Simulation summary

Lu:Hf₀.₅Zr₀.₅O₂ in the antipolar Pbca phase, 6.25 cation% Lu, with compensating V_O on 1.56% of O sites, epitaxially strained to the (111) plane of the polar phase at -2% biaxial strain, in its own lowest-energy orientation, single Hf₁₅Zr₁₅Lu₂O₆₃ SQS | r2SCAN+rVV10 | effective coordination number of O: 3.4 | mean bond length of O: 2.127 Å